Computed values

LAK run on CsCl-type IrGa (space group Pm-3m), r2SCAN structure finished: ρ₀ × λ, isotropic constant electron mean free path = 19.3 ×10⁻¹⁶ Ω m²
RPBE//r²SCAN+rVV10 run on a-SiO₂ (4.1 OH/nm²), etch step (*O)2Si(OH)2 + H2O(g) + H2O(g) → (*O)Si(OH)3 + *OH + H2O(g) (H2O breaking the Si-O back bond, with a second H2O as the proton's relay; once the site has reacted with 1 H2O), reacting Si initially has O nearest neighbors at 1.62, 1.63, 1.63 and 1.64 Å and loses its bond to the one at 1.63 Å, 1.45 nm² cell (remark: not checked against measurements; one patch of a glass that a learned potential made; one site of one small amorphous model; the surface is metastable, as it has a lower form) finished: energy change on co-adsorbing the two unreacted molecules (negative means bound) = -0.89 eV, ΣE(isolated products) − ΣE(isolated reactants) = -0.21 eV, reaction energy ΔE at the most favourable site found (isolated reactants to isolated products) = -0.51 eV, ΔE_rxn from isolated reactants to adsorbed products (before desorption) = -0.45 eV, E_des of the gaseous product = 0.25 eV
transition-state theory on optB88-vdW//r²SCAN+rVV10 run on bare Pt(111), reaction [C6H7N]* + Ru(tmm)(CO)3 → [C6H7N]Ru(tmm)(CO)2* + CO (Ru(tmm)(CO)3 = tricarbonyl(trimethylenemethane)ruthenium) at a full inhibitor layer of aniline (bound by aniline → aniline*; 1.8 per nm²), 1.67 nm² cell, gas at 10 Pa (remark: not checked against measurements; a spectator ligand has slipped on or left its metal; an unconfirmed saddle; with estimated vibrations) finished: Arrhenius activation energy for reaction from the adsorbed state (250 °C) = 0.69 eV, log10 of the rate constant from the adsorbed state in s⁻¹ at 250 °C = 6.6, log10 of the reverse rate constant in s⁻¹ at 250 °C = -1.7, lg(rf / s⁻¹) per site, reverse reaction excluded, T = 250 °C = -0.3
r²SCAN+rVV10 run on polar orthorhombic (Pca21) HfO2 with Zr on 75% of the cation sites, with the dopants filling adjacent cation planes in turn, normal to the polar phase's c axis, stress-free, Zr24Hf8O64 cell, uniform polarization reversal with oxygen crossing the cation planes, through Pbcm finished: average anion displacement during polarization switching, measured against the cations = 0.693 Å, effective charge of an anion over its travel = -2.03 e